Computed values

Compound; Symmetry; System; Functional; Remark; Result
amorphous Zn2SiO4; -; reaction Zn-O + H2 → Zn-H + H-O of one molecule with one Zn-O bond, at one 1.87 Å bond picked as typical, with the attacked Zn bonded to 4 O, and the leaving O to 1 Si and 2 Zn at angles of 111° and 127° to the bond; r²SCAN+rVV10; "barely checked against measurements; a learned potential made the glass; probably about 0.2 eV too low, to judge by coupled cluster on molecules; the search is unsure in glasses with a metal; reducing the cations instead may be far more favourable"; "ΔE‡ (relative to the separated gas molecule and glass) 1.57 eV; barrier to reaction from the molecule's energetically most favourable state beside the bond 1.67 eV"
5-atom Sn cluster on a single sheet of h-BN; -; lowest-energy isomer identified, without surface reaction; r²SCAN+rVV10; this method missed its lab check; "cluster binding energy per atom vs. separated adatoms on the surface (positive = bound) 2.04 eV; detachment energy of one atom to an isolated adatom 2.54 eV; cluster binding energy per atom with respect to atoms in vacuum (> 0 if bound) 2.59 eV; energy required to break up into separate 3- and 2-atom clusters on the surface 3.88 eV"
amorphous InGaZnO₄ surface carrying 6.9 × 10¹⁴ OH/cm²; -; "band of the bend of OH bonded to two Zn (the lower in wavenumber of 2 such; one mode per cell) at the reacting site after the step O-H* + MoO2Cl2 → O-MoO2Cl* + HCl, 1.2 nm² surface cell"; GGA-PBEsol; "not checked against measurements; one small patch, and a learned potential made the glass; the product may have lower forms"; IR band intensity per simulation cell (electric field along the surface normal) 0.1 km/mol
clean AlN(10-10) slab; -; "C atom (bonded to O and Mo; C-O 1.14 Å, C-Mo 2.06 Å; one of 2 alike) of intact adsorbed Mo(CO)6, surface concentration Γ = 1.08 nm⁻²"; HSE06 ΔSCF on r²SCAN+rVV10 geometries; "not checked against measurements; a bond of the surface opens"; C 1s XPS chemical shift vs. C bonded to O and Mo in gaseous molybdenum hexacarbonyl -2.73 eV
Nb₄N₃; I4/mmm; Pt(N) center, most stable of the symmetry-inequivalent sites; r²SCAN; -; "Bader charge on Pt -1.56 e; μ(Pt) 0 Bohr magnetons; relaxation volume 16.8 Å³; shortest platinum-niobium distance 2.44 angstrom; shortest platinum-nitrogen distance 3.10 angstrom"
interstitial B in the subsurface region of the Mo/Si-terminated tetragonal MoSi₂(110) surface; -; most stable subsurface site within 2.15 Å of the surface, 1.9 B per nm²; r²SCAN+rVV10 on rescaled rev-vdW-DF2 geometries; "the same calculation in rev-vdW-DF2 missed its lab check on pure metals; metastable, as a structure with a displaced host atom lies lower"; "reaction energy ΔE for BH₃(g) → absorbed B + 3/2 H₂(g) (ΔE < 0 exothermic) -0.21 eV; E_rel with respect to B_ads 0.07 eV"
Zr(CH3O)(MeCp)2(CH2) adsorbed on Si-terminated ZrSi2(021) (axes c < a < b); -; -; rev-vdW-DF2; this method missed its lab check; energy of formation from Zr(s), CH₄(g), H₂O(g) and H₂(g) 9.49 eV
adsorbed Nb cluster of size n = 4 on an isolated MoS₂ monolayer with a 1/16 fraction of S vacancies in its top S plane; -; lowest-energy isomer identified, without surface reaction; GGA-PBEsol; "the same calculation in r2SCAN+rVV10 missed its lab check; each separated part has a vacancy of its own; rests on an intact structure that is metastable against reacting with the surface; the flat form isn't level"; "cluster binding energy per atom vs. separated adatoms on the surface (positive = bound) -0.30 eV; detachment energy of one atom to an isolated adatom 0.22 eV; energy required to break up into separate 2- and 2-atom clusters on the surface -0.33 eV"
reaction Ti(cyclo[CCHCHCHCH])Cl3* → TiCl3* + cyclo[CCHCHCHCH]* on Si-terminated C49-TiSi2(021) (axes a < c < b); -; -; r²SCAN+rVV10//rev-vdW-DF2; "the same calculation in rev-vdW-DF2 missed its lab check; the saddle has no imaginary mode on a rigid slab; a much lower path may exist; DFT didn't follow the whole path"; E_TS − E_IS, with the adsorbed reactant as initial state 1.30 eV
amorphous In-Ga-Zn oxide (In:Ga:Zn = 1:4:1); -; O atom (bonded to 2 Ga at 1.85 to 1.88 Å), defect-free, quenched sample 7; LAK on r²SCAN geometries; "such values missed their lab check; a learned potential made the glass"; ¹⁷O NMR quadrupolar coupling parameter C_Q 5.57 MHz
zinc-blende GaAs; F-43m; Ga on As's site next to N on As's site, charge -1, spin 1/2, about C1 symmetry, nucleus: Ga with 1 Ga at 2.45 Å and 3 As at 2.47 to 2.50 Å, 2.45 Å from the atom with the most spin; HSE; -; "N↑ − N↓ in the atom's Voronoi cell 0.069 electrons; s-orbital spin population in the atom's PAW sphere 0.016 electrons; N_p↑ − N_p↓ in the atom's PAW sphere 0.044 electrons; atomic d spin population ρ_d (PAW sphere) 0.006 electrons"
amorphous Ga-Zn oxide (Ga:Zn = 1:2); -; Ga atom (bonded to 5 O at 1.84 to 2.12 Å), defect-free, quenched sample 4; r²SCAN with semicore states; "such values missed their lab check; a learned potential made the glass"; ⁷¹Ga QCC (C_Q) -11.9 MHz